At the r2SCAN+D4 level, PtB in R-3m shows a bulk modulus K of 213 GPa.
At the r²SCAN level, GdPd3 in Pm-3m shows a bulk modulus K of 135 GPa.